DFT results

formula, symmetry, theory, result
GeIrF8, "Pc, No. 7", r2SCAN+rVV10, ρ 5.79 g/cm3; signed distance to the hull of all other phases (positive above) 3 meV/atom; cohesive energy 3.96 eV atom⁻¹
Ba5GeN2, "P2_1/m, No. 11", r2SCAN+rVV10, ρ 4.76 g/cm3; signed distance to the hull of all other phases (positive above) 46 meV/atom; cohesive energy 3.73 eV atom⁻¹; density of states at the Fermi energy 0.23 per eV per atom